Computed values

1. AlGa5PAs2Sb3 (Cm): mBEEF (remark: doubtful: it includes the strain energy of another functional's geometry) mixing energy relative to Ga6PAs2Sb3 and Al6PAs2Sb3 in the Cm structure 10.55 meV per atom
2. Al3Ga3PAs2Sb3 (Cm): mBEEF (remark: doubtful: it includes the strain energy of another functional's geometry) mixing energy relative to Ga6PAs2Sb3 and Al6PAs2Sb3 in the Cm structure 20.45 meV per atom